| formula | system | theory | remark | result |
|---|---|---|---|---|
| C$_{2}$H$_{5}$ on I-precovered Ru(0001) (4.9 I/nm²) | cell cross-section 1.02 nm^2 | rev-vdW-DF2 | this method missed its lab check on clean surfaces | formation energy (against CH4(g) and H2(g)) 1.43 eV; change in adsorption energy from the clean surface (positive if weaker) 0.69 eV |
| CH$_{3}$O(ads) on Mo(321) with an initial acetylacetonate coverage of 1.8 per nm² | 1.67 nm² cell, acac: acetylacetonate | r2SCAN+rVV10//rev-vdW-DF2 | the same calculation in rev-vdW-DF2 missed its lab check on clean surfaces; the layer has a lower arrangement that the search missed | formation energy (against CH4(g), H2O(g) and H2(g)) -0.91 eV |
| CH$_{2}$OH on F-precovered Ir(211) (12.8 F/nm²) | cell cross-section 1.09 nm^2 | r2SCAN+rVV10//rev-vdW-DF2 | the same calculation in rev-vdW-DF2 missed its lab check on clean surfaces | formation energy (against CH4(g), H2O(g) and H2(g)) 0.30 eV |